Relaxed structures from a DFT study of atomic B adsorbed on Ru(0001) precovered with 23.9 B per nm²

They can include metastable forms and reference structures, such as a clean host or a free molecule. Learned potentials proposed many of the starting structures, and made any amorphous part.

A slab (B38Ru100), relaxed in rev-vdW-DF2 with the first 50 atoms held:
138
Lattice="13.5531 0 0 -6.7765 11.7373 0 0 0 22.5" pbc="T T F"
Ru 0 1.565 6
Ru 2.711 1.565 6
Ru 5.421 1.565 6
Ru 8.132 1.565 6
Ru 10.842 1.565 6
Ru -1.355 3.912 6
Ru 1.355 3.912 6
Ru 4.066 3.912 6
Ru 6.777 3.912 6
Ru 9.487 3.912 6
Ru -2.711 6.26 6
Ru 0 6.26 6
Ru 2.711 6.26 6
Ru 5.421 6.26 6
Ru 8.132 6.26 6
Ru -4.066 8.607 6
Ru -1.355 8.607 6
Ru 1.355 8.607 6
Ru 4.066 8.607 6
Ru 6.776 8.607 6
Ru -5.421 10.955 6
Ru -2.711 10.955 6
Ru 0 10.955 6
Ru 2.711 10.955 6
Ru 5.421 10.955 6
Ru 1.355 0.782 8.138
Ru 4.066 0.782 8.138
Ru 6.777 0.782 8.138
Ru 9.487 0.782 8.138
Ru 12.198 0.782 8.138
Ru 0 3.13 8.138
Ru 2.711 3.13 8.138
Ru 5.421 3.13 8.138
Ru 8.132 3.13 8.138
Ru 10.843 3.13 8.138
Ru -1.355 5.477 8.138
Ru 1.355 5.477 8.138
Ru 4.066 5.477 8.138
Ru 6.777 5.477 8.138
Ru 9.487 5.477 8.138
Ru -2.711 7.825 8.138
Ru 0 7.825 8.138
Ru 2.711 7.825 8.138
Ru 5.421 7.825 8.138
Ru 8.132 7.825 8.138
Ru -4.066 10.172 8.138
Ru -1.355 10.172 8.138
Ru 1.355 10.172 8.138
Ru 4.066 10.172 8.138
Ru 6.777 10.172 8.138
Ru 0.019 1.573 10.238
Ru 8.138 1.594 10.217
Ru 10.835 1.583 10.236
Ru 1.362 3.893 10.223
Ru 9.476 3.881 10.242
Ru -2.678 6.296 10.236
Ru 0.001 6.255 10.227
Ru 2.762 6.255 10.193
Ru 8.093 6.275 10.214
Ru -1.382 8.6 10.248
Ru 4.063 8.622 10.228
Ru 0.009 10.947 10.234
Ru 5.425 10.942 10.198
Ru 2.708 1.564 10.277
Ru 5.407 1.561 10.272
Ru -1.365 3.911 10.339
Ru 4.054 3.915 10.278
Ru 6.8 3.908 10.307
Ru 5.411 6.277 10.263
Ru -4.038 8.597 10.288
Ru 1.365 8.609 10.271
Ru 6.76 8.585 10.257
Ru -5.399 10.947 10.279
Ru -2.735 10.94 10.277
Ru 2.707 10.957 10.281
Ru 1.411 5.501 12.246
Ru 9.467 5.451 12.245
Ru 12.216 0.766 12.288
Ru 6.757 10.182 12.321
Ru 1.313 0.742 12.417
Ru 6.775 0.767 12.37
Ru 9.508 0.804 12.415
Ru 5.431 3.104 12.395
Ru 2.659 7.739 12.394
Ru 0.012 7.825 12.408
Ru 8.098 7.792 12.435
Ru -1.319 10.192 12.428
Ru 4.098 10.295 12.414
Ru -0.053 3.079 12.532
Ru 4.093 5.52 12.453
Ru 6.827 5.483 12.469
Ru 5.359 7.897 12.542
Ru 4.057 0.769 12.611
Ru 2.645 3.127 12.579
Ru -1.215 5.437 12.574
Ru -4.089 10.147 12.588
Ru 1.462 10.085 12.626
Ru 10.844 3.109 12.661
Ru 8.101 3.211 12.655
Ru -2.692 7.704 12.674
B 1.257 4.145 13.788
B -2.81 5.943 13.816
B 3.832 8.761 13.77
B 8.148 1.558 13.901
B 4.004 3.945 13.878
B -1.193 8.651 14.013
B -5.641 10.941 14.029
B -2.71 10.941 14.028
B 5.531 0.025 14.053
B -0.303 1.448 14.146
B 2.508 1.469 14.093
B 9.748 4.467 14.13
B 8.185 4.93 14.073
B 5.643 6.435 14.056
B -4.146 8.444 14.1
B 7.641 9.281 14.109
B 10.46 0.037 14.22
B 11.476 1.331 14.224
B 3.969 2.29 14.166
B 0.645 5.714 14.245
B 1.217 7.256 14.152
B 6.602 7.847 14.218
B 0.123 10.662 14.176
B 1.777 11.606 14.176
B 6.65 2.305 14.278
B -1.333 2.868 14.312
B -2.131 4.427 14.315
B -0.396 4.358 14.32
B 5.257 4.903 14.338
B 2.169 8.677 14.298
B 0.44 8.933 14.308
B -2.706 9.297 14.262
B 2.996 10.241 14.287
B 7.388 6.343 14.512
B 1.121 0.74 14.649
B 7.008 0.584 14.677
B 5.3 3.23 14.696
B 8.115 7.827 14.839

A slab (B38Ru100), relaxed in rev-vdW-DF2 with the first 50 atoms held:
138
Lattice="13.5531 0 0 -6.7765 11.7373 0 0 0 22.5" pbc="T T F"
Ru 0 1.565 6
Ru 2.711 1.565 6
Ru 5.421 1.565 6
Ru 8.132 1.565 6
Ru 10.842 1.565 6
Ru -1.355 3.912 6
Ru 1.355 3.912 6
Ru 4.066 3.912 6
Ru 6.777 3.912 6
Ru 9.487 3.912 6
Ru -2.711 6.26 6
Ru 0 6.26 6
Ru 2.711 6.26 6
Ru 5.421 6.26 6
Ru 8.132 6.26 6
Ru -4.066 8.607 6
Ru -1.355 8.607 6
Ru 1.355 8.607 6
Ru 4.066 8.607 6
Ru 6.776 8.607 6
Ru -5.421 10.955 6
Ru -2.711 10.955 6
Ru 0 10.955 6
Ru 2.711 10.955 6
Ru 5.421 10.955 6
Ru 1.355 0.782 8.138
Ru 4.066 0.782 8.138
Ru 6.777 0.782 8.138
Ru 9.487 0.782 8.138
Ru 12.198 0.782 8.138
Ru 0 3.13 8.138
Ru 2.711 3.13 8.138
Ru 5.421 3.13 8.138
Ru 8.132 3.13 8.138
Ru 10.843 3.13 8.138
Ru -1.355 5.477 8.138
Ru 1.355 5.477 8.138
Ru 4.066 5.477 8.138
Ru 6.777 5.477 8.138
Ru 9.487 5.477 8.138
Ru -2.711 7.825 8.138
Ru 0 7.825 8.138
Ru 2.711 7.825 8.138
Ru 5.421 7.825 8.138
Ru 8.132 7.825 8.138
Ru -4.066 10.172 8.138
Ru -1.355 10.172 8.138
Ru 1.355 10.172 8.138
Ru 4.066 10.172 8.138
Ru 6.777 10.172 8.138
Ru 8.147 1.584 10.229
Ru 10.821 1.574 10.207
Ru 1.361 3.893 10.211
Ru 9.471 3.894 10.248
Ru -2.674 6.296 10.236
Ru 0.007 6.253 10.23
Ru 2.763 6.251 10.191
Ru 8.088 6.282 10.211
Ru -1.381 8.599 10.244
Ru 4.072 8.615 10.223
Ru 0.014 10.945 10.232
Ru 5.429 10.964 10.207
Ru 0.026 1.557 10.256
Ru 2.704 1.558 10.277
Ru 5.407 1.562 10.267
Ru -1.354 3.917 10.312
Ru 4.053 3.914 10.283
Ru 6.798 3.905 10.309
Ru 5.417 6.274 10.262
Ru -4.033 8.605 10.298
Ru 1.37 8.608 10.27
Ru 6.76 8.595 10.269
Ru -5.411 10.936 10.288
Ru -2.748 10.94 10.278
Ru 2.705 10.964 10.285
Ru 9.446 5.475 12.249
Ru 12.241 0.769 12.331
Ru 1.417 5.496 12.259
Ru 6.778 0.761 12.376
Ru -0.05 3.08 12.432
Ru 5.439 3.091 12.399
Ru 2.665 7.729 12.389
Ru 0.019 7.827 12.398
Ru 8.106 7.793 12.441
Ru -1.31 10.176 12.42
Ru 6.727 10.178 12.383
Ru 4.095 10.261 12.402
Ru 1.324 0.727 12.54
Ru 4.096 0.747 12.514
Ru 9.482 0.786 12.493
Ru 2.659 3.127 12.545
Ru 10.837 3.227 12.538
Ru 4.103 5.523 12.455
Ru 6.832 5.482 12.476
Ru -1.184 5.424 12.595
Ru 5.357 7.893 12.553
Ru 1.458 10.063 12.632
Ru 8.092 3.195 12.665
Ru -2.672 7.706 12.65
Ru -4.094 10.145 12.659
B 10.877 1.611 13.819
B 4.026 3.933 13.843
B 1.221 4.084 13.76
B -2.783 5.946 13.796
B 3.817 8.749 13.783
B 2.608 1.436 13.911
B 8.118 1.524 13.939
B -1.155 8.713 14.037
B -5.62 10.891 14.006
B -2.69 10.928 14.028
B 5.517 0.012 14.061
B 13.435 0.194 14.136
B 9.769 4.503 14.141
B 8.188 4.897 14.08
B 5.641 6.433 14.054
B 1.213 7.175 14.118
B -4.094 8.37 14.13
B -1.354 2.683 14.207
B 0.616 5.631 14.244
B 6.631 7.843 14.209
B 7.731 9.248 14.167
B 0.082 10.604 14.151
B 1.743 11.542 14.21
B 3.941 11.686 14.161
B 3.854 2.33 14.341
B 6.619 2.268 14.284
B -0.417 4.19 14.308
B -2.116 4.387 14.3
B 5.302 4.875 14.306
B 2.18 8.634 14.306
B 0.483 8.871 14.311
B -2.692 9.265 14.296
B 2.997 10.262 14.294
B 7.372 6.31 14.525
B 6.988 0.529 14.69
B 12.1 0.952 14.679
B 5.28 3.209 14.711
B 8.14 7.767 14.852

A slab (B38Ru100), relaxed in rev-vdW-DF2 with the first 50 atoms held:
138
Lattice="13.5531 0 0 -6.7765 11.7373 0 0 0 22.5" pbc="T T F"
Ru 0 1.565 6
Ru 2.711 1.565 6
Ru 5.421 1.565 6
Ru 8.132 1.565 6
Ru 10.842 1.565 6
Ru -1.355 3.912 6
Ru 1.355 3.912 6
Ru 4.066 3.912 6
Ru 6.777 3.912 6
Ru 9.487 3.912 6
Ru -2.711 6.26 6
Ru 0 6.26 6
Ru 2.711 6.26 6
Ru 5.421 6.26 6
Ru 8.132 6.26 6
Ru -4.066 8.607 6
Ru -1.355 8.607 6
Ru 1.355 8.607 6
Ru 4.066 8.607 6
Ru 6.776 8.607 6
Ru -5.421 10.955 6
Ru -2.711 10.955 6
Ru 0 10.955 6
Ru 2.711 10.955 6
Ru 5.421 10.955 6
Ru 1.355 0.782 8.138
Ru 4.066 0.782 8.138
Ru 6.777 0.782 8.138
Ru 9.487 0.782 8.138
Ru 12.198 0.782 8.138
Ru 0 3.13 8.138
Ru 2.711 3.13 8.138
Ru 5.421 3.13 8.138
Ru 8.132 3.13 8.138
Ru 10.843 3.13 8.138
Ru -1.355 5.477 8.138
Ru 1.355 5.477 8.138
Ru 4.066 5.477 8.138
Ru 6.777 5.477 8.138
Ru 9.487 5.477 8.138
Ru -2.711 7.825 8.138
Ru 0 7.825 8.138
Ru 2.711 7.825 8.138
Ru 5.421 7.825 8.138
Ru 8.132 7.825 8.138
Ru -4.066 10.172 8.138
Ru -1.355 10.172 8.138
Ru 1.355 10.172 8.138
Ru 4.066 10.172 8.138
Ru 6.777 10.172 8.138
Ru -0.009 1.571 10.222
Ru 5.411 1.565 10.201
Ru 8.144 1.568 10.24
Ru 10.827 1.562 10.205
Ru 1.37 3.889 10.242
Ru 9.487 3.893 10.233
Ru 2.752 6.222 10.231
Ru -2.675 6.263 10.242
Ru 8.105 6.283 10.237
Ru -1.366 8.608 10.239
Ru 0.026 10.929 10.188
Ru 5.425 10.945 10.232
Ru -2.726 10.959 10.244
Ru 2.727 1.576 10.269
Ru -1.363 3.927 10.312
Ru 4.041 3.912 10.284
Ru 6.801 3.905 10.276
Ru -0.01 6.245 10.252
Ru 5.406 6.271 10.293
Ru -4.045 8.625 10.268
Ru 1.363 8.6 10.289
Ru 4.083 8.583 10.267
Ru 6.755 8.61 10.262
Ru -5.417 10.938 10.274
Ru 2.708 10.949 10.302
Ru 6.777 0.696 12.268
Ru 12.216 0.748 12.316
Ru 1.346 5.483 12.341
Ru 9.49 5.482 12.284
Ru -1.365 10.177 12.322
Ru 1.28 0.774 12.376
Ru 4.106 0.763 12.365
Ru -0.103 3.085 12.44
Ru 5.45 3.116 12.388
Ru 8.129 3.158 12.436
Ru 6.825 5.458 12.379
Ru 2.656 7.721 12.396
Ru -0.049 7.835 12.417
Ru 8.173 7.856 12.388
Ru 4.07 10.23 12.442
Ru 6.792 10.222 12.44
Ru 9.376 0.761 12.543
Ru 10.794 3.164 12.514
Ru -2.699 7.827 12.455
Ru 4.049 5.427 12.555
Ru -3.999 10.281 12.591
Ru 2.596 3.057 12.659
Ru 5.388 7.862 12.74
Ru 1.424 10.056 12.709
Ru -1.349 5.46 12.75
B 10.842 1.549 13.825
B 1.153 4.021 13.822
B 5.69 1.53 13.874
B 3.809 8.678 13.857
B 2.677 1.001 14.004
B 3.964 3.747 13.988
B 9.5 4.199 14.037
B 5.496 6.245 14.011
B 6.851 8.734 13.952
B 13.463 0.128 14.065
B 1.11 7.081 14.093
B -2.328 9.4 14.053
B 0.122 11.091 14.07
B 3.985 1.974 14.234
B -1.421 2.631 14.225
B -3.133 5.722 14.212
B 7.022 7.035 14.243
B -3.982 7.093 14.2
B -3.86 8.8 14.153
B 3.814 11.648 14.21
B 7.566 1.02 14.252
B -0.526 4.13 14.324
B -2.279 4.267 14.31
B 5.3 4.649 14.286
B 0.481 5.556 14.299
B 2.152 8.559 14.315
B -5.41 9.82 14.271
B 2.985 10.145 14.335
B -5.2 11.51 14.295
B 1.912 11.49 14.297
B 0.461 8.672 14.384
B 7.868 4.076 14.527
B -0.794 9.779 14.532
B 12.081 0.846 14.628
B 6.987 2.567 14.573
B 5.3 2.966 14.708
B 6.814 5.404 14.66
B 8.253 8.116 14.708

A slab (B39Ru100), relaxed in rev-vdW-DF2 with the first 50 atoms held:
139
Lattice="13.5531 0 0 -6.7765 11.7373 0 0 0 22.5" pbc="T T F"
Ru 0 1.565 6
Ru 2.711 1.565 6
Ru 5.421 1.565 6
Ru 8.132 1.565 6
Ru 10.842 1.565 6
Ru -1.355 3.912 6
Ru 1.355 3.912 6
Ru 4.066 3.912 6
Ru 6.777 3.912 6
Ru 9.487 3.912 6
Ru -2.711 6.26 6
Ru 0 6.26 6
Ru 2.711 6.26 6
Ru 5.421 6.26 6
Ru 8.132 6.26 6
Ru -4.066 8.607 6
Ru -1.355 8.607 6
Ru 1.355 8.607 6
Ru 4.066 8.607 6
Ru 6.776 8.607 6
Ru -5.421 10.955 6
Ru -2.711 10.955 6
Ru 0 10.955 6
Ru 2.711 10.955 6
Ru 5.421 10.955 6
Ru 1.355 0.782 8.138
Ru 4.066 0.782 8.138
Ru 6.777 0.782 8.138
Ru 9.487 0.782 8.138
Ru 12.198 0.782 8.138
Ru 0 3.13 8.138
Ru 2.711 3.13 8.138
Ru 5.421 3.13 8.138
Ru 8.132 3.13 8.138
Ru 10.843 3.13 8.138
Ru -1.355 5.477 8.138
Ru 1.355 5.477 8.138
Ru 4.066 5.477 8.138
Ru 6.777 5.477 8.138
Ru 9.487 5.477 8.138
Ru -2.711 7.825 8.138
Ru 0 7.825 8.138
Ru 2.711 7.825 8.138
Ru 5.421 7.825 8.138
Ru 8.132 7.825 8.138
Ru -4.066 10.172 8.138
Ru -1.355 10.172 8.138
Ru 1.355 10.172 8.138
Ru 4.066 10.172 8.138
Ru 6.777 10.172 8.138
Ru 0.002 1.576 10.228
Ru 5.401 1.575 10.223
Ru 10.827 1.558 10.247
Ru 1.374 3.894 10.224
Ru 9.492 3.873 10.241
Ru -2.695 6.255 10.203
Ru -0.021 6.268 10.223
Ru 2.735 6.256 10.235
Ru 8.115 6.284 10.205
Ru -1.355 8.621 10.237
Ru 4.075 8.596 10.242
Ru 2.729 1.581 10.252
Ru 8.178 1.56 10.254
Ru -1.363 3.911 10.297
Ru 4.058 3.911 10.279
Ru 6.789 3.893 10.272
Ru 5.429 6.29 10.267
Ru -4.046 8.618 10.285
Ru 1.356 8.594 10.272
Ru 6.781 8.602 10.284
Ru -5.408 10.933 10.295
Ru -0.003 10.945 10.251
Ru 5.423 10.939 10.254
Ru -2.738 10.959 10.273
Ru 2.709 10.969 10.274
Ru 6.815 0.803 12.317
Ru 12.237 0.767 12.335
Ru 1.353 5.514 12.293
Ru 6.832 5.454 12.344
Ru 9.505 5.455 12.262
Ru 1.319 0.784 12.369
Ru 4.101 0.783 12.393
Ru -0.053 3.125 12.439
Ru 5.446 3.115 12.411
Ru 8.113 3.139 12.433
Ru -2.677 7.803 12.412
Ru -0.013 7.802 12.429
Ru 4.063 10.181 12.408
Ru -1.354 10.25 12.444
Ru -1.331 5.452 12.467
Ru 4.071 5.492 12.51
Ru 2.69 7.794 12.46
Ru 6.789 10.188 12.47
Ru 9.454 0.789 12.611
Ru 2.661 3.117 12.612
Ru 10.846 3.16 12.589
Ru 5.452 7.826 12.56
Ru 8.217 7.867 12.569
Ru 1.285 10.069 12.55
Ru -4.059 10.267 12.744
B 5.51 6.113 13.844
B 10.949 1.547 13.93
B 1.223 3.988 13.897
B -2.864 6.003 13.931
B 4.065 8.613 13.884
B 2.675 1.355 14.006
B 4.13 4.052 14.023
B 2.628 4.913 14.018
B 1.04 11.664 13.971
B 0.075 0.046 14.096
B 9.823 4.358 14.121
B 8.383 6.294 14.089
B 1.277 7.119 14.109
B -1.208 8.86 14.073
B 2.525 10.926 14.118
B 6.105 0.039 14.211
B 5.386 1.454 14.158
B 3.954 2.343 14.214
B -1.286 2.72 14.206
B 6.652 3.916 14.239
B -3.841 7.375 14.246
B 7.175 8.8 14.238
B -2.855 8.907 14.241
B 2.361 9.012 14.248
B 1.807 0.06 14.347
B -0.369 4.382 14.273
B -2.05 4.467 14.285
B 8.211 4.486 14.322
B 0.596 8.705 14.313
B -4.545 8.956 14.337
B -0.118 10.241 14.251
B -5.67 10.307 14.349
B 4.209 11.598 14.264
B 6.67 7.268 14.362
B 12.337 0.976 14.625
B 1.112 5.496 14.594
B 6.948 5.608 14.639
B 5.337 3.057 14.716
B 3.755 10.01 14.705

A slab (B39Ru100), relaxed in rev-vdW-DF2 with the first 50 atoms held:
139
Lattice="13.5531 0 0 -6.7765 11.7373 0 0 0 22.5" pbc="T T F"
Ru 0 1.565 6
Ru 2.711 1.565 6
Ru 5.421 1.565 6
Ru 8.132 1.565 6
Ru 10.842 1.565 6
Ru -1.355 3.912 6
Ru 1.355 3.912 6
Ru 4.066 3.912 6
Ru 6.777 3.912 6
Ru 9.487 3.912 6
Ru -2.711 6.26 6
Ru 0 6.26 6
Ru 2.711 6.26 6
Ru 5.421 6.26 6
Ru 8.132 6.26 6
Ru -4.066 8.607 6
Ru -1.355 8.607 6
Ru 1.355 8.607 6
Ru 4.066 8.607 6
Ru 6.776 8.607 6
Ru -5.421 10.955 6
Ru -2.711 10.955 6
Ru 0 10.955 6
Ru 2.711 10.955 6
Ru 5.421 10.955 6
Ru 1.355 0.782 8.138
Ru 4.066 0.782 8.138
Ru 6.777 0.782 8.138
Ru 9.487 0.782 8.138
Ru 12.198 0.782 8.138
Ru 0 3.13 8.138
Ru 2.711 3.13 8.138
Ru 5.421 3.13 8.138
Ru 8.132 3.13 8.138
Ru 10.843 3.13 8.138
Ru -1.355 5.477 8.138
Ru 1.355 5.477 8.138
Ru 4.066 5.477 8.138
Ru 6.777 5.477 8.138
Ru 9.487 5.477 8.138
Ru -2.711 7.825 8.138
Ru 0 7.825 8.138
Ru 2.711 7.825 8.138
Ru 5.421 7.825 8.138
Ru 8.132 7.825 8.138
Ru -4.066 10.172 8.138
Ru -1.355 10.172 8.138
Ru 1.355 10.172 8.138
Ru 4.066 10.172 8.138
Ru 6.777 10.172 8.138
Ru 0.011 1.58 10.218
Ru 5.42 1.578 10.243
Ru 8.141 1.563 10.244
Ru 10.832 1.572 10.218
Ru 1.372 3.893 10.224
Ru 9.477 3.87 10.249
Ru 2.741 6.24 10.226
Ru -2.698 6.258 10.206
Ru -0.021 6.269 10.221
Ru 8.103 6.281 10.206
Ru -1.356 8.613 10.235
Ru 0.019 10.938 10.223
Ru 5.435 10.946 10.226
Ru -2.746 10.961 10.249
Ru 2.73 1.58 10.256
Ru -1.36 3.912 10.292
Ru 4.057 3.905 10.289
Ru 6.8 3.9 10.284
Ru 5.424 6.3 10.284
Ru -4.061 8.622 10.285
Ru 1.361 8.6 10.288
Ru 4.085 8.599 10.25
Ru 6.766 8.595 10.29
Ru -5.412 10.936 10.294
Ru 2.717 10.956 10.294
Ru 6.76 0.722 12.333
Ru 12.241 0.778 12.304
Ru 1.351 5.481 12.289
Ru 9.482 5.463 12.268
Ru -1.352 10.185 12.314
Ru 1.311 0.783 12.37
Ru 4.131 0.755 12.403
Ru -0.053 3.123 12.443
Ru 5.435 3.115 12.417
Ru 6.812 5.477 12.365
Ru 2.648 7.743 12.409
Ru -2.694 7.81 12.41
Ru -0.031 7.823 12.437
Ru 4.096 10.242 12.424
Ru 9.49 0.764 12.5
Ru 10.861 3.198 12.55
Ru -1.331 5.461 12.454
Ru 4.064 5.476 12.532
Ru 6.779 10.203 12.462
Ru 2.668 3.102 12.644
Ru 8.206 7.872 12.571
Ru 8.11 3.138 12.663
Ru 5.386 7.877 12.676
Ru 1.409 10.043 12.661
Ru -4.061 10.279 12.72
B 3.786 8.757 13.83
B 8.036 1.434 13.862
B 10.929 1.592 13.864
B 1.212 3.977 13.92
B -2.85 6.047 13.909
B 5.483 6.137 13.874
B 2.694 1.315 13.998
B 2.624 4.886 14.041
B 0.023 0.045 14.09
B 4.091 2.191 14.143
B 4.109 3.993 14.06
B 9.825 4.38 14.118
B 8.379 6.345 14.125
B 1.195 7.142 14.143
B -0.09 10.548 14.113
B 5.631 1.45 14.235
B -1.303 2.703 14.187
B 6.659 3.932 14.225
B 7.133 8.817 14.208
B -2.858 8.994 14.222
B -1.219 9.177 14.216
B 3.979 11.687 14.159
B -0.387 4.357 14.273
B -2.057 4.495 14.283
B -3.824 7.423 14.26
B 2.15 8.659 14.317
B 0.439 8.794 14.29
B -4.562 8.983 14.32
B -5.689 10.318 14.348
B 2.951 10.305 14.306
B 1.654 11.528 14.256
B 1.746 0.093 14.38
B 8.227 4.56 14.366
B 6.662 7.272 14.394
B 6.868 0.425 14.624
B 12.235 0.919 14.603
B 1.088 5.501 14.581
B 5.341 3.083 14.73
B 6.941 5.627 14.664

A slab (B39Ru100), relaxed in rev-vdW-DF2 with the first 50 atoms held:
139
Lattice="13.5531 0 0 -6.7765 11.7373 0 0 0 22.5" pbc="T T F"
Ru 0 1.565 6
Ru 2.711 1.565 6
Ru 5.421 1.565 6
Ru 8.132 1.565 6
Ru 10.842 1.565 6
Ru -1.355 3.912 6
Ru 1.355 3.912 6
Ru 4.066 3.912 6
Ru 6.777 3.912 6
Ru 9.487 3.912 6
Ru -2.711 6.26 6
Ru 0 6.26 6
Ru 2.711 6.26 6
Ru 5.421 6.26 6
Ru 8.132 6.26 6
Ru -4.066 8.607 6
Ru -1.355 8.607 6
Ru 1.355 8.607 6
Ru 4.066 8.607 6
Ru 6.776 8.607 6
Ru -5.421 10.955 6
Ru -2.711 10.955 6
Ru 0 10.955 6
Ru 2.711 10.955 6
Ru 5.421 10.955 6
Ru 1.355 0.782 8.138
Ru 4.066 0.782 8.138
Ru 6.777 0.782 8.138
Ru 9.487 0.782 8.138
Ru 12.198 0.782 8.138
Ru 0 3.13 8.138
Ru 2.711 3.13 8.138
Ru 5.421 3.13 8.138
Ru 8.132 3.13 8.138
Ru 10.843 3.13 8.138
Ru -1.355 5.477 8.138
Ru 1.355 5.477 8.138
Ru 4.066 5.477 8.138
Ru 6.777 5.477 8.138
Ru 9.487 5.477 8.138
Ru -2.711 7.825 8.138
Ru 0 7.825 8.138
Ru 2.711 7.825 8.138
Ru 5.421 7.825 8.138
Ru 8.132 7.825 8.138
Ru -4.066 10.172 8.138
Ru -1.355 10.172 8.138
Ru 1.355 10.172 8.138
Ru 4.066 10.172 8.138
Ru 6.777 10.172 8.138
Ru 0.006 1.583 10.219
Ru 5.423 1.552 10.229
Ru 8.164 1.563 10.247
Ru 10.841 1.571 10.212
Ru 1.377 3.89 10.23
Ru -2.707 6.205 10.201
Ru 2.738 6.241 10.243
Ru 8.127 6.262 10.217
Ru -4.125 8.647 10.197
Ru -1.311 8.642 10.214
Ru 4.067 8.603 10.246
Ru 5.425 10.951 10.226
Ru 2.734 1.575 10.256
Ru -1.355 3.927 10.299
Ru 4.062 3.897 10.274
Ru 6.789 3.904 10.267
Ru 9.5 3.917 10.284
Ru -0.022 6.265 10.259
Ru 5.415 6.293 10.279
Ru 1.348 8.598 10.296
Ru 6.755 8.592 10.288
Ru -5.416 10.947 10.295
Ru -2.727 10.948 10.27
Ru 0.005 10.915 10.271
Ru 2.705 10.956 10.291
Ru -2.737 7.843 12.153
Ru 6.848 0.774 12.303
Ru 12.243 0.778 12.294
Ru 1.371 5.461 12.312
Ru 4.149 0.728 12.394
Ru 1.302 0.785 12.382
Ru 9.461 0.793 12.446
Ru -0.043 3.126 12.446
Ru 5.481 3.073 12.402
Ru 8.114 3.138 12.39
Ru 6.797 5.468 12.354
Ru 2.618 7.761 12.424
Ru 4.063 10.258 12.422
Ru 4.062 5.447 12.543
Ru 9.536 5.471 12.466
Ru 8.132 7.894 12.468
Ru -1.385 10.139 12.47
Ru 6.751 10.195 12.474
Ru 2.689 3.058 12.631
Ru 10.832 3.188 12.606
Ru -1.35 5.487 12.601
Ru -0.07 7.794 12.578
Ru 5.383 7.847 12.628
Ru -4.095 10.268 12.685
Ru 1.335 10.146 12.83
B 3.864 8.724 13.801
B 10.898 1.56 13.858
B 1.275 3.923 13.926
B 5.466 6.103 13.883
B 2.725 1.259 14.002
B 5.749 1.349 13.987
B 4.173 3.859 14.023
B 8.24 6.344 13.974
B -2.865 8.917 14.022
B 13.55 0.001 14.091
B 2.702 4.801 14.065
B -3.804 7.285 14.085
B -1.92 7.318 14.053
B 4.163 2.051 14.175
B -1.262 2.595 14.169
B 6.725 3.864 14.216
B -2.736 5.861 14.239
B 1.299 7.092 14.166
B 7.145 8.774 14.205
B 3.799 11.704 14.239
B -0.299 4.317 14.299
B 9.899 4.317 14.285
B 8.277 4.481 14.304
B -1.163 8.825 14.273
B -4.562 8.888 14.251
B 3.038 10.202 14.319
B -5.667 10.266 14.335
B 1.985 11.675 14.335
B 1.722 0.064 14.374
B 7.102 0.054 14.437
B -1.965 4.282 14.353
B 6.638 7.236 14.377
B 2.246 8.632 14.363
B 0.565 8.717 14.396
B -0.289 10.263 14.425
B 12.184 0.843 14.593
B 1.186 5.445 14.61
B 6.931 5.567 14.641
B 5.458 2.928 14.686
